Computed values

DD-PBE0 on HSE06 geometries gives substitutional O on the N site complexed with substitutional Zr on the Al site in wurtzite AlN in P6₃mc, #186 (charge 0, spin 1, about Cs symmetry, nucleus: Al with 4 N at 1.84 to 1.90 Å, 3.26 Å from the atom with the most spin, mean of 2 alike) (remark: the ground state is unsure; the isotropic part lacks core polarization) a ²⁷Al isotropic hyperfine coupling constant of 13.2 MHz and a ²⁷Al dipolar hyperfine coupling b (A∥ = a_iso + 2b) of 0.88 MHz.